Calculated properties

Task: estimate the RPBE result for the (116) surface of Ni5Zn4Ge2 (space group Immm).
Answer: adsorption energy of intact H2O (RPBE) -0.19 eV

Task: estimate the r2SCAN+rVV10 result for orthorhombic Zn2InAsTe2 (space group Pmn2_1).
Answer: bulk modulus 54 GPa